Simulation summary

Within CCSD(T)//ωB97X-D3(BJ), the gas-phase dissociative ionization e⁻ + SiF3(OSiMe3) → SiF2(OSiMe3) + F⁺ + 2 e⁻ (remark: not checked against measurements) is found to have a 0 K thermochemical threshold energy of 24.45 eV.
Within PBE0-D3(BJ)//ωB97X-D3(BJ), the gas-phase dissociative electron attachment e⁻ + CrCpF → CrF + Cp⁻ (remark: not checked against measurements) is found to have a 0 K thermochemical threshold energy of 1.35 eV.
the gas-phase dissociative electron attachment e⁻ + MgCp(NCO) → Mg(NCO)⁻ + Cp was studied in CCSD(T)//ωB97X-D3(BJ) (remark: not checked against measurements), where its 0 K thermochemical threshold energy equals 2.00 eV.
Within PBE0-D3(BJ)//ωB97X-D3(BJ), the gas-phase dissociative ionization e⁻ + Ge(NH2)(dmamp) → Ge(NH2)⁺ + dmamp + 2 e⁻ (dmamp: 1-dimethylamino-2-methyl-2-propoxo) (remark: not checked against measurements) is found to have a 0 K thermochemical threshold energy of 10.81 eV.